According to DFT (r2SCAN), Ir<sub>2</sub>ZrMg<sub>2</sub> in P4<sub>1</sub>2<sub>1</sub>2 has a calculated density of 10.05 g/cm³, a cohesive energy of the solid of 5.06 eV atom⁻¹ and a DOS at E<sub>F</sub> of 0.493 per eV per atom.
At the a dielectric-dependent hybrid+SOC level, PbGeO3/NaSbO3 on CaTiO3(001) shows a barrier height for holes going from PbGeO<sub>3</sub> to NaSbO<sub>3</sub> of 1.87 eV, a theoretical bandgap of PbGeO<sub>3</sub> of 0.847 eV and a theoretical bandgap of NaSbO<sub>3</sub> of 3.93 eV.
According to r2SCAN+rVV10, TiO<sub>2</sub>(110) (P4<sub>2</sub>/mnm)/triclinic In<sub>4</sub>Sn<sub>3</sub>O<sub>12</sub>(01-1) has an ideal work of separation of 1.28 J/m2, a shortest nearest-neighbor distance across the interface of 1.88 Å and an interfacial dipole of 0.0685 eV.
When WO3 (P21/c) is measured, the band gap is 2.8 eV (n-type). At the hybrid DFT (HSE06) level, WO<sub>3</sub> in Pnma shows a theoretical energy gap of 2.61 eV.
At the r2SCAN+rVV10 level, cubic AlSb(110)/cubic LuNiSb(110) shows an ideal work of separation of 1.97 J/m2, a shortest nearest-neighbor distance across the interface of 2.65 Å and an interfacial dipole of 0.241 eV.
At the DFT (r2SCAN) level, Hf2GaN in P63/mmc shows a net spin moment of 0.00 μB/atom.
According to a dielectric-dependent hybrid+SOC, the β-Al<sub>0.25</sub>In<sub>0.25</sub>Ga<sub>1.5</sub>O<sub>3</sub>/β-Al<sub>0.5</sub>In<sub>0.25</sub>Ga<sub>1.25</sub>O<sub>3</sub> heterojunction grown on β-Al<sub>0.25</sub>In<sub>0.25</sub>Ga<sub>1.5</sub>O<sub>3</sub>(010) (remark: this method failed a lab check: barrier for holes) has a barrier height for holes going from β-Al<sub>0.25</sub>In<sub>0.25</sub>Ga<sub>1.5</sub>O<sub>3</sub> to β-Al<sub>0.5</sub>In<sub>0.25</sub>Ga<sub>1.25</sub>O<sub>3</sub> of -0.0700 eV.
At the r2SCAN+rVV10 with HSE06 band edges level, the cubic ThP(100)/cubic GaSb(100) interface, lattice match 2 (remark: this method failed a lab check: a barrier's change between two metals on one substrate) shows a φ<sub>Bn</sub> of 0.399 eV and a φ<sub>Bp</sub> of 0.215 eV.
According to a dielectric-dependent hybrid+SOC, NaTaO3/LaAl0.25Sc0.75O3 on LaAl0.25Sc0.75O3(001) has a barrier height for holes going from NaTaO<sub>3</sub> to LaAl<sub>0.25</sub>Sc<sub>0.75</sub>O<sub>3</sub> of -0.0387 eV, a theoretical bandgap of NaTaO<sub>3</sub> of 4.07 eV and a theoretical bandgap of LaAl<sub>0.25</sub>Sc<sub>0.75</sub>O<sub>3</sub> of 6.28 eV.
Measurements on the interface of GaAs with Ge find a conduction band offset of 0.15 eV (in size, 298 K, current-voltage). According to HSE06+SOC, Ge/GaAs on GaAs(110) (remark: this method failed a lab check: barrier for electrons) has a barrier height for electrons going from Ge to GaAs of 0.0106 eV.
At the r2SCAN+rVV10 level, cubic YNi<sub>2</sub>(110)/cubic BeS(110) shows a shortest nearest-neighbor distance across the interface of 2.18 Å and an interfacial dipole of -0.494 eV.
According to r2SCAN+rVV10 with HSE06 band edges, tetragonal ZrO<sub>2</sub>(100)/rhombohedral Sb<sub>2</sub>Te<sub>2</sub>Se(0001), lattice match 2 has a barrier height for holes going from ZrO<sub>2</sub> to Sb<sub>2</sub>Te<sub>2</sub>Se of -1.99 eV and a barrier height for electrons going from Sb<sub>2</sub>Te<sub>2</sub>Se to ZrO<sub>2</sub> of 3.50 eV.
At the a dielectric-dependent hybrid+SOC level, K0.5Ag0.5Ta0.75Nb0.25O3/PbZrO3 on NdScO3(001) shows a barrier height for holes going from K<sub>0.5</sub>Ag<sub>0.5</sub>Ta<sub>0.75</sub>Nb<sub>0.25</sub>O<sub>3</sub> to PbZrO<sub>3</sub> of -0.645 eV, a theoretical bandgap of K<sub>0.5</sub>Ag<sub>0.5</sub>Ta<sub>0.75</sub>Nb<sub>0.25</sub>O<sub>3</sub> of 3.21 eV and a theoretical bandgap of PbZrO<sub>3</sub> of 3.32 eV.
According to r2SCAN+rVV10, Fm-3m BaSe(100) on P-3m1 HfS2(0001) has an ideal work of separation of 0.377 J/m2, a shortest nearest-neighbor distance across the interface of 3.46 Å and an interfacial dipole of -0.681 eV.
According to r2SCAN+rVV10 with HSE06 band edges, Fm-3m BaF2(111) on P6322 BaAl2O4(0001) has a barrier height for holes going from BaF<sub>2</sub> to BaAl<sub>2</sub>O<sub>4</sub> of -1.99 eV and a barrier height for electrons going from BaAl<sub>2</sub>O<sub>4</sub> to BaF<sub>2</sub> of 1.21 eV.
According to r2SCAN+rVV10 with HSE06 band edges, tetragonal ZrO<sub>2</sub>(101)/trigonal InSiTe<sub>3</sub>(0001) has a barrier height for holes going from ZrO<sub>2</sub> to InSiTe<sub>3</sub> of -2.33 eV and a barrier height for electrons going from InSiTe<sub>3</sub> to ZrO<sub>2</sub> of 2.49 eV.
At the r2SCAN+rVV10 with HSE06 band edges level, I-42m Cu2CdGeSe4(001) on C2/m Al2O3(100) shows a barrier height for holes going from Cu<sub>2</sub>CdGeSe<sub>4</sub> to Al<sub>2</sub>O<sub>3</sub> of 2.96 eV and a barrier height for electrons going from Al<sub>2</sub>O<sub>3</sub> to Cu<sub>2</sub>CdGeSe<sub>4</sub> of -2.85 eV.
According to DFT (r2SCAN), HfNF in P2<sub>1</sub>/m has a net spin moment of 0.00 μB/atom.
At the r2SCAN+rVV10 level, trigonal HfSe<sub>2</sub>(0001)/hexagonal ZnS(0001)A shows an ideal work of separation of 0.125 J/m2, a shortest nearest-neighbor distance across the interface of 2.49 Å and an interfacial dipole of -0.145 eV.
At the DFT (r2SCAN) level, MgSc<sub>3</sub>O in Pm-3m shows a calculated density of 3.24 g/cm³, an energy relative to the most stable decomposition products of -21 meV per atom, a cohesive energy of the solid of 4.65 eV atom⁻¹ and a DOS at E<sub>F</sub> of 0.52 per eV per atom.
According to r2SCAN+rVV10, tetragonal Mo<sub>2</sub>B(001)/cubic TbN(100) (remark: this method failed a lab check: work of separation) has an ideal work of separation of 2.54 J/m2.
At the r2SCAN+rVV10 level, hexagonal Ru(10-11)/cubic MgO(100), lattice match 2 (remark: this method failed a lab check: work of separation) shows an ideal work of separation of 0.974 J/m2.
At the r2SCAN+rVV10 with HSE06 band edges level, the orthorhombic ZrSi<sub>2</sub>(010)/cubic NaCl(100) interface (remark: this method failed a lab check: a barrier's change between two metals on one substrate) shows a φ<sub>Bn</sub> of 1.46 eV and a φ<sub>Bp</sub> of 5.23 eV.
At the DFT (r2SCAN) level, V<sub>2</sub>SiO<sub>4</sub> in Pmma shows an average volume per atom of 10.0 Å3/atom.
According to HSE06+SOC, the InGaAs (In content 75%)/AlAsSb (Sb content 87.5%) heterojunction grown on In<sub>0.75</sub>Ga<sub>0.25</sub>As(110) has a barrier height for electrons going from In<sub>0.75</sub>Ga<sub>0.25</sub>As to AlAs<sub>0.125</sub>Sb<sub>0.875</sub> of 1.02 eV, a barrier height for holes going from In<sub>0.75</sub>Ga<sub>0.25</sub>As to AlAs<sub>0.125</sub>Sb<sub>0.875</sub> of -0.287 eV, a theoretical bandgap of In<sub>0.75</sub>Ga<sub>0.25</sub>As of 0.421 eV and a theoretical bandgap of AlAs<sub>0.125</sub>Sb<sub>0.875</sub> of 1.16 eV.
At the r2SCAN+rVV10 with HSE06 band edges level, the hexagonal Mg(10-11)/cubic CaO(100) interface (remark: this method failed a lab check: a barrier's change between two metals on one substrate) shows a φ<sub>Bn</sub> of 1.17 eV and a φ<sub>Bp</sub> of 4.14 eV.
According to r2SCAN+rVV10, tetragonal Nb<sub>4</sub>O<sub>5</sub>(201)/cubic BeS(111)B, lattice match 2 (remark: this method failed a lab check: work of separation) has an ideal work of separation of 1.71 J/m2.
According to r2SCAN+rVV10, hexagonal MoC(11-20)/tetragonal SnO<sub>2</sub>(101), lattice match 2 (remark: this method failed a lab check: work of separation) has an ideal work of separation of 2.67 J/m2.
According to r2SCAN+rVV10, Fm-3m LiF(100) on Imma Zn2SnO4(001) [spinel (100)] has a shortest nearest-neighbor distance across the interface of 2.00 Å.
According to r2SCAN+rVV10, hexagonal NbN(10-11)/hexagonal MgTe(10-10) has a shortest nearest-neighbor distance across the interface of 2.45 Å and an interfacial dipole of -0.677 eV.
At the r2SCAN with HSE06 band edges level, Hf/InGaAs<sub>2</sub>(001) (remark: this method failed a lab check: a barrier's change between two contacts on one III–V crystal; this method failed a lab check: a barrier's change between two nitrides or other such compounds on Si or Ge) shows a φ<sub>Bn</sub> of -0.156 eV and a φ<sub>Bp</sub> of 0.675 eV.
At the r2SCAN+rVV10 with HSE06 band edges level, cubic KMgF<sub>3</sub>(100)/cubic CaS(100) shows a barrier height for holes going from KMgF<sub>3</sub> to CaS of -4.34 eV and a barrier height for electrons going from CaS to KMgF<sub>3</sub> of 2.06 eV.